Ni2VAl in Fm-3m, r2SCAN structure by r2SCAN meta-GGA (remark: the lattice has imaginary phonons at 295 K in one or more functionals) -> average Fermi velocity 2.86 ×10⁵ m/s
elementary step Al(C2H5)3Cl* → Al(C2H5)2Cl* + C2H5* on IrAl(110) with mixed Al/Ir termination by rev-vdW-DF2 (remark: this method puts whole depositions too far uphill; a bond is so stretched that an adsorbate may be little more than its pieces) -> ΔE_r (each adsorbed species calculated separately) -0.89 eV
WCl4 adsorbed on Si-terminated tetragonal WSi2(112) precovered with 14.5 Si per nm², 1.24 nm² cell by RPBE//rev-vdW-DF2 (remark: the same calculation in rev-vdW-DF2 missed its lab check on clean surfaces; the surface itself rearranges; an adsorbed state may be short-lived; the search may have missed a lower arrangement of the layer) -> surface binding energy of the adsorbate, E_b (negative if bound) -1.57 eV
rock-salt SnP in Fm-3m, (110) top surface, current along [1-10], single crystal with fully diffuse surfaces by r2SCAN + a Boltzmann size-effect model (remark: not checked against measurements; its bulk resistivity comes from a calculation that missed its lab check) -> resistivity at 295 K for a film thickness of 5 nm 23.9 μΩ-cm, resistivity at 295 K for a film thickness of 10 nm 16.3 μΩ-cm, resistivity at 295 K for a film thickness of 20 nm 12.4 μΩ-cm
zirconium nitride in Fm-3m, No. 225, Pt diffusing by the vacancy mechanism, substitutional on the N site, paired with V_N by r2SCAN meta-GGA (remark: this method missed its lab check) -> activation energy of diffusion at a fixed vacancy concentration 3.39 eV
Cu/Cu(111), single adatom at a B-type step with alternating Cu and Ti edge atoms by transition-state theory on RPBE with PBEsol's prefactor (remark: the same calculation in r2SCAN+rVV10 missed its lab check on barriers; the slab's magnetism may be an artefact; the added element's arrangement is assumed) -> jump rate per path parallel to the step at its foot, 25 °C 870 s⁻¹, jump rate per path parallel to the step at its foot, 100 °C 70000 s⁻¹, jump rate per path parallel to the step at its foot, 250 °C 1e+07 s⁻¹, jump rate per path parallel to the step at its foot, 400 °C 1.7e+08 s⁻¹
(110) ZnF2, reaction Zn* + 2 F* + 2 SiCl4(g) → Zn vacancy + ZnCl2(g) + 2 SiFCl3(g) at a top Zn atom (originally bonded to 5 F), simulation cell with a 1.65 nm² cross-section parallel to the surface by r2SCAN+rVV10 (remark: this method missed its lab check on which materials etch) -> net reaction energy per atom removed 1.63 eV
a-SiBCN (8 at.% H, Si28B24N54C8H10 supercell), reaction B-N + H2 → B-H + H-N of one molecule with one B-N bond, at one 1.44 Å bond picked for a low product, with the attacked B bonded to 2 N and 1 C, and the leaving N to 1 H and 2 B at angles of 104° and 114° to the bond by r2SCAN+rVV10 (remark: not checked against measurements; the glass is a bond-switching model; this glass's gap and easiest reactions may be those of defects) -> pre-reactive complex energy relative to the separated reactants (free molecule and empty glass) 0.04 eV
amorphous InZnO_x (In/Zn = 1/2), In atom (with a share of the trapped electrons; neighbours O at 2.16, 2.16, 2.16 and 2.25 Å; nearest metal Zn at 2.87 Å; 1.77 Å from the defect) at an O vacancy (charge 0; the missing O was bonded to 2 In and 2 Zn; nearest metals Zn at 1.7 Å, In at 1.8 Å, In at 2.1 Å, Zn at 2.9 Å and Zn at 3.5 Å) by r2SCAN meta-GGA (remark: a learned potential made the glass; it may ionize in a larger cell) -> excess s-electron population in the atomic sphere over that of the same atom in the absence of the defect 0.08
Y–Pb pair (neutral atoms, isolated), vs. E_cm, classical scattering on the repulsive part of V(r), lowest state found by scalar-relativistic r2SCAN (remark: not checked against measurements) -> diffusion cross-section Q⁽¹⁾ at E = 100 eV 5.80 Å², diffusion cross-section Q⁽¹⁾ at E = 300 eV 3.64 Å², diffusion cross-section Q⁽¹⁾ at E = 1000 eV 2.06 Å², diffusion cross-section Q⁽¹⁾ at E = 3000 eV 1.13 Å²
reaction Ir(cod)(Cp)* + O* → Ir(cod)* + cyclo[CH(O)CHCHCHCH]* on Ir(111), cod: 1,5-cyclooctadiene by rev-vdW-DF2 (remark: this method missed its lab check; the path may rise further; only an estimate, as no saddle converged) -> reaction barrier referenced to the separately adsorbed reactants 1.26 eV
the gas-phase dissociation Si3Cl8 → SiCl3SiCl2SiCl2 + Cl, parent molecule: octachlorotrisilane by ωB97M-V//ωB97X-D3(BJ) (remark: not checked against measurements) -> BDE at 0 K 4.60 eV
zinc-blende GeSi, Nb substitutional on Ge, RTA at 300 K, ordered configuration, 1×10²⁰ cm⁻³ defects in the -1 charge state with 2 unpaired electrons each, without scattering by free carriers by HSE06 (partly with r2SCAN force constants) + T-matrix and Boltzmann transport (remark: the same calculation in r2SCAN missed its lab check on dopants that give free carriers; leaves out scattering by the defect's spin or reorientation; from a small supercell, whose images affect the defect strongly; the real, disordered material conducts heat much less well) -> frequency below which phonons contribute 50% of κ_L 1.4 THz, MFP below which phonons contribute 50% of the lattice thermal conductivity 710 nm
Cr–W pair (neutral atoms, isolated), most stable electronic state found within the spin-unrestricted approach by scalar-relativistic r2SCAN -> mean-square total spin ⟨S²⟩ at a distance of 0.7 Å 0.54, mean-square total spin ⟨S²⟩ at a distance of 0.8 Å 0.00, mean-square total spin ⟨S²⟩ at a distance of 0.9 Å 0.00, mean-square total spin ⟨S²⟩ at a distance of 1 Å 0.00, mean-square total spin ⟨S²⟩ at a distance of 1.1 Å 0.00, mean-square total spin ⟨S²⟩ at a distance of 1.2 Å 0.11
Ga_Mo in Mo3Si(110) (Si-terminated, site depth 4.1 Å) by rev-vdW-DF2 (remark: this method missed its lab check on pure metals) -> Ga-on-Mo defect formation energy E_f (chemical potentials: gas-phase GaH3 − 3/2 H2 for Ga, elemental solid for Mo) 0.00 eV
gaseous LaMe3⁻, doublet, anion of: trimethyllanthanum by ωB97X-D3(BJ) -> La–C distance (center to ligand) 2.552 Å, θ_C-La-C 108 degrees
amorphous In-Ga-Zn-O (In:Ga:Zn = 1:3:2), Ga atom (with a share of the trapped electrons; neighbours O at 1.83, 1.86 and 1.92 Å; nearest metal Ga at 2.40 Å; 1.61 Å from the defect) at an O vacancy holding one H (charge -1; as H on metal; the missing O was bonded to 3 Ga; nearest metals Ga at 1.6 Å, Ga at 1.8 Å, Ga at 2.1 Å, Ga at 3.4 Å and Ga at 3.6 Å) by r2SCAN meta-GGA (remark: such values missed their lab check; a learned potential made the glass; metals trap two of the electrons, and in HSE06 such forms are almost never as stable as charge +1) -> gallium-71 quadrupolar coupling C_Q -24.3 MHz, quadrupole asymmetry parameter η 0.61
gaseous SiPhF2, name: difluoro(phenyl)silicon by PBE0-D3(BJ)//ωB97X-D3(BJ) (remark: not checked against measurements) -> vertical ionization potential 8.37 eV, IE_ad 7.13 eV, vertical electron affinity (VEA) 1.12 eV, EA_ad 1.74 eV, vertical detachment energy (VDE) of the anion 2.45 eV
dissociation of adsorbed RhO(CH2CHCHCH2) into adsorbed Rh(CH2CHCHCH2) and O on Rh(111) by r2SCAN+rVV10//rev-vdW-DF2 (remark: the same calculation in rev-vdW-DF2 missed its lab check; the saddle has no imaginary mode on a rigid slab; DFT didn't follow the whole path; the slab's lower magnetic state isn't used) -> E_a from the adsorbed reactant 0.03 eV
reaction Al(N(CH3)2)2(MeCp)* → Al(N(CH3)2)2* + (MeCp)* on Al/Sc-terminated Al3Sc(111) by rev-vdW-DF2 -> d(Al–C) at the transition state for the bond being cleaved 2.66 Å, modulus of the imaginary harmonic frequency of the transition structure on a rigid slab 66 1/cm, net charge on the adsorbate at the saddle point (Bader partitioning) -0.94 e, zero-point energy correction to the forward activation energy -0.05 eV
3C-SiC (space group F-43m) doped with 1.8×10²¹ cm⁻³ Ga occupying 3.7% of the Si sites, regularly spaced neutral dopants, constrained to the pristine r2SCAN cell, no SO coupling by HSE06 on r2SCAN geometries (remark: not checked against measurements; the Fermi level is uncertain) -> depth of the Fermi level below the VBM 0.225 eV, Fermi level position below the conduction band minimum 2.297 eV
amorphous In-Ga-Zn oxide (In:Ga:Zn = 3:1:1), O atom (neighbours Ga at 2.10 Å (which has 5 O), In at 2.16 Å (6 O), In at 2.17 Å (6 O), In at 2.28 Å (4 O); 3.08 Å from the defect) at an O vacancy (charge +1; the missing O was bonded to 4 In; nearest metals In at 2.1 Å, In at 2.2 Å, In at 2.6 Å, In at 2.6 Å and In at 3.7 Å) by HSE06 on r2SCAN geometries (remark: not checked against measurements; a learned potential made the glass; it may ionize in a larger cell; this form is never the stable one in HSE06) -> isotropic ¹⁷O hyperfine constant a_iso -64.2 MHz, principal value of A(¹⁷O) with the smallest magnitude -56.0 MHz, intermediate-magnitude ¹⁷O A-tensor principal component -56.5 MHz, ¹⁷O hyperfine coupling A_zz (largest-magnitude principal value) -80.1 MHz
the aqueous conversion of [Cu(C3H10N2)(H2O)]⁺ (distorted trigonal planar, singlet, ligand bound by 2 amine N) to [Cu(C3H10N2)(H2O)2]⁺ (tetrahedral, singlet, ligand bound by 2 amine N), balanced by liquid water; ligand, in any protonation state: 1,3-diaminopropane by LC-ωPBE-D3(BJ)/SMD//B3LYP-D4 with no outer waters (remark: not checked against measurements) -> standard ΔG at 25 °C 10.5 kJ/mol
Al on Zr's site in a stack of orthorhombic Hf0.5Zr0.5O2 between TiN(111) electrodes with 5.6 more O per nm², 5.4 Å from the electrode's outer plane at interface 1, in the orthorhombic Hf0.5Zr0.5O2, at a site bonded to 7 O, 6.3×10¹³ per cm² by LAK (remark: one site in one model; not checked against measurements) -> formation energy at the electrode's Fermi level, against fcc Al and hcp Zr 1.13 eV
adsorbed SiH3F on Si-terminated NiSi2(111) by detailed balance with unit sticking on rev-vdW-DF2 (remark: this method missed its lab check on binding energies) -> log10(k_d/s⁻¹) for desorption at 200 °C 12.7, log10(k_d/s⁻¹) for desorption at 300 °C 12.9, log10(k_d/s⁻¹) for desorption at 400 °C 13.1
gaseous tBuSH, name: tert-butanethiol by ωB97M-V//ωB97X-D3(BJ) -> energy change of the cation on relaxation from the neutral geometry -0.08 eV
the gas-phase dissociative electron attachment e⁻ + ZrCl3(OSiMe3) → ZrCl2(OSiMe3)⁻ + Cl by ωB97M-V//ωB97X-D3(BJ) (remark: not checked against measurements) -> thermochemical threshold E_th(0 K) 3.93 eV
short-circuited CoSi2(001)/HfO2(001)/CoSi2(001) capacitor with a ferroelectric Pca2_1 film and Si-terminated electrodes, monodomain ferroelectric 8 cation layers thick, CoSi2 (CaF2 structure) constrained to its in-plane lattice, abrupt interfaces, polarization with respect to Fm-3m fluorite by TASK on r2SCAN+rVV10 geometries (remark: not checked against measurements; the electrode is strained by up to 5.6%) -> internal electric field along the film normal (positive along the polarization) -0.4 MV/cm
the aqueous cleavage of the Zr-N bond of ZrF3-NHZr(OH)3 (a cluster model of the oxidised surface of a nitride of Zr) by HF with H3O⁺, 3 further explicit waters, etchant at 1 mol/L, its parts already together, a path on which the metal first binds the new group by LC-ωPBE-D3(BJ)/SMD//B3LYP-D4 (remark: this method missed its lab check; includes the metal's uptake of water; the metal may hold too few waters; forms with a further bridge, which can be much lower, were left out) -> ΔG_RC relative to isolated reactants (T = 25 °C) -205.3 kJ/mol, free energy of the Zr–F bond-forming transition state TS1 relative to the isolated reactants at 25 °C -174.4 kJ/mol, ΔG(INT) relative to isolated reactants (bond unbroken, new metal-bound group other than H₂O, T = 25 °C) -241.3 kJ/mol, ΔG‡ of the second TS (Zr–N scission with H transfer, 25 °C) measured from the separated reactants -174.9 kJ/mol, relative Gibbs energy of the post-reaction complex (25 °C, separated reactants as zero) -279.6 kJ/mol
α-quartz silica in P3221, No. 154, interstitial Ag atom, global-minimum configuration found for each charge state by r2SCAN meta-GGA (remark: not checked against measurements) -> lowest eigenvalue of the elastic dipole tensor in charge state +1, with the Fermi level at the VBM (positive for lattice expansion) 2.1 eV, P_2 (principal elastic dipole components ordered P_1 ≤ P_2 ≤ P_3, positive = expansive), q = +1, E_F = E_VBM 2.8 eV, maximum principal elastic dipole, charge +1, E_F − E_VBM = 0 (positive for expansion) 8.1 eV
vacuum-separated ZrO2 (100) slab containing 8 cation planes and constructed from the tetragonal structure (space group P42/nmc), indexed in a 3.6 × 3.6 × 5.2 Å basis, double-sided HF adsorption, 1 per side per 37 Å² cell by one-shot HSE06 on r2SCAN+rVV10 orbitals and geometries (remark: not checked against measurements; rough, as the bare film leaves this phase) -> energy of adsorption on the initially bare film, per HF (negative when energetically favoured) -1.808 eV
Si-O scission by HF with H3O⁺ (aqueous, HSQ cluster model SiH(OH)2-OSiH3), reactants plus 3 explicit H2O, preformed etchant complex conc. 1 M, associative mechanism by ωB97M-V/SMD//B3LYP-D4 (remark: this method missed its lab check) -> electronic complexation energy (reactant complex minus separated reactants) -38.5 kJ/mol, relative electronic energy of TS1 (Si–F formation and H transfer, separated reactants set to zero) -9.9 kJ/mol, electronic energy change from the separated reactants to the first intermediate (adduct) -33.5 kJ/mol, TS2 electronic energy (H transfer, vs. free reactants) -28.1 kJ/mol, ΔE_elec of INT2 (adduct) vs. separated reactants -39.1 kJ/mol, electronic energy change from the separated reactants to transition state 3 (Si-O bond dissociation) -36.5 kJ/mol